First-principles data

| Formula | Case | Functional | Remark | Result |
|---|---|---|---|---|
| GaAs (F-43m) with P on 1.56% of the As sites (3.4×10²⁰ cm⁻³) | periodic array of neutral dopants, at the undoped r2SCAN lattice, no spin-orbit coupling | r2SCAN | not checked against measurements | dopant-induced VB edge shift (host-core reference) -0.006 eV; retained spectral weight at the valence band maximum (VBM) 100 %; P-projected weight of the valence-band edge 0.9 %; CBM energy of the doped crystal relative to the pristine CBM, after alignment at the host cores -0.002 eV; fraction of spectral weight preserved at the conduction band edge 100 %; P character of the CBM 0.9 % |
| two WSSe layers sliding from AbA BcB to AbA CaC stacking, the top one Se-W-S and the bottom one S-W-Se from below | biaxially strained by +2%, stacking written from the bottom layer up, anion sites capitalized | rev-vdW-DF2 | not checked against measurements; sensitive to the choice of valence shells | shear-type domain boundary energy (Frenkel-Kontorova) 0.898 eV/nm; Frenkel-Kontorova tensile soliton energy 1.417 eV/nm; tensile domain-wall width w from the Frenkel-Kontorova (FK) model 6.30 nm |
| aqueous Ga-As scission with HCl as the etching species (Ga(OH)₂(H₂O)-AsH₂ cluster for GaAs) | reactants plus 3 explicit H2O, preformed etchant complex conc. 1 M, incoming group attaches to the metal first | DLPNO-CCSD(T)/CBS//B3LYP-D4 plus ωB97M-V/SMD solvation | this method missed its lab check; in ωB97M-V/SMD it lies below a neighboring minimum, so is no barrier from that side; includes the metal's uptake of water; the metal may hold too few waters | relative Gibbs energy of TS3 (Ga-As scission, 25 °C, separated reactants = 0) -15.3 kJ/mol |
| amorphous In-Zn oxide (In:Zn = 5:1) | In atom (neighbours O at 2.10, 2.11, 2.16, 2.25 and 2.31 Å; H at 2.02 Å; nearest metal In at 3.23 Å; 2.02 Å from the defect) at an O vacancy holding one H (charge +1; as H on metal; the missing O was bonded to 4 In; nearest metals In at 2.1 Å, In at 2.2 Å, In at 2.2 Å, In at 2.4 Å and In at 3.8 Å) | HSE06 on r²SCAN geometries | such values missed their lab check, which had only other elements; a learned potential made the glass; includes a lasting rearrangement of the glass | ¹¹⁵In quadrupolar coupling constant C_Q 160 MHz; electric-field-gradient (EFG) asymmetry η 0.77 |
| reactant complex of the gas-phase protolysis Ir(hfac)(CO)2 + HCOOH → Ir(HCOO)(CO)2 + Hhfac | singlet; Hhfac: hexafluoroacetylacetone (enol), hfac: hexafluoroacetylacetonate | PBE0-D3(BJ)//ωB97X-D3(BJ) | not checked against measurements | enthalpy change from the free reactants at 298 K 4.1 kJ/mol |
| bare m-HfO₂(-111) | reaction AlCl3 → AlCl2* + Cl* (dissociative adsorption), computational cell spanning 1.31 nm^2 | r²SCAN+rVV10 | the saddle covers only a later part of the step; charges from the smooth valence density | Bader atomic charge on the reacting O centre at the saddle point -1.47 e; Bader atomic charge on the reacting Hf centre at the saddle point 2.65 e; Bader atomic charge on the reacting Al centre at the saddle point 2.44 e; Bader atomic charge on the reacting Cl centre at the saddle point -0.71 e |
| W-doped Σ9 (221)[1-10] symmetric tilt grain boundary of fcc Ir | 0.89 nm² per solute atom | RPBE | the same calculation in r2SCAN missed its lab check | segregation energy at the most stable site, relative to a substitutional site in bulk Ir (negative = favorable segregation) -0.19 eV |
| γ-InSe (R3m) doped with Zn on 3.12% of the In sites (5.3×10²⁰ cm⁻³) | bulk, supercell with neutral dopants, site next to 3 Se and 1 In in the lower (−z) half-layer, fixed undoped r2SCAN+rVV10 lattice, Wyckoff site symmetry 3m, spin-orbit coupling omitted | TASK on r²SCAN+rVV10 geometries | not checked against measurements; another form is close in energy, and other methods may prefer it | energy difference between the valence band edge and the Fermi level (Ev − EF) 0.294 eV; εc − εF 1.750 eV |